Simulation summary

formula; space group; system; method; strain at the best simple match to rutile TiO2(001) [%]; strain at the best match to rutile TiO2(001) that keeps its symmetry [%]; strain at the best simple match to rutile TiO2(001) that keeps its symmetry [%]; smallest cell that fits rutile TiO2(001) within 2% [Å²]
MnO; F-43m; substrate: TiO2(001); r2SCAN+U; 2.8; 2.8; 2.8; 190